Simulation summary

Task: estimate the r2SCAN+SOC result for electrons in trigonal AlMo2O8Tl (P-3m1).
Answer: S at carrier concentration 1e+18 cm⁻³ and T = 300 K -761 uV/K, S at carrier concentration 1e+19 cm⁻³ and T = 300 K -563 uV/K, S at carrier concentration 1e+20 cm⁻³ and T = 300 K -368 uV/K and S at carrier concentration 1e+21 cm⁻³ and T = 300 K -186 uV/K

Task: estimate the r2SCAN+SOC result for electrons in AgCuCdSiS4 (I-4).
Answer: S at carrier concentration 1e+18 cm⁻³ and T = 300 K -298 uV/K, S at carrier concentration 1e+19 cm⁻³ and T = 300 K -125 uV/K and S at carrier concentration 1e+20 cm⁻³ and T = 300 K -34 uV/K